{"formula": "F atom transfer from adsorbed AlFI to the Al-terminated Al₃Ti(110) surface, leaving AlI*", "xc": "rev-vdW-DF2", "remark": "this method puts whole depositions too far uphill", "reaction energy (each species adsorbed separately) [eV]": 0.48}